At the r²SCAN level, La2ZnSnO6 (P21/c, monoclinic) shows a magnetic moment of 0.00 μB per atom.

According to r2SCAN+DMFT at 600 K with U = 8.1 eV and a fixed double counting, paramagnetic, strontium cobaltite (C2/m, monoclinic) (u: 8.1, double counting: fixed, kelvin: 600) has a paramagnet's gap by DMFT of 0.0 eV, a paramagnet's largest lasting local moment along one axis by DMFT of 0.81 μB and a largest instantaneous local moment along one axis by DMFT of 1.53 μB.

According to r2SCAN+U, manganese dihydrogen diphosphate (C2/c, monoclinic) has a bulk modulus of 63 GPa.

At the GGA-PBEsol level, VW3 (Fm-3m, cubic) shows a bulk modulus of 296 GPa.